InGaZnO4 (amorphous), O atom (bonded to 1 In, 1 Ga and 1 Zn; 2.42 Å from the defect) at an O vacancy (charge 0; the missing O was bonded to 2 Ga and 1 Zn; nearest metals Ga at 1.3 Å, Zn at 1.9 Å, Ga at 2.5 Å, Ga at 3.1 Å and Zn at 3.4 Å) by LAK on r2SCAN geometries (remark: such values missed their lab check; a learned potential made the glass) => ¹⁷O quadrupolar coupling constant C_Q 4.38 MHz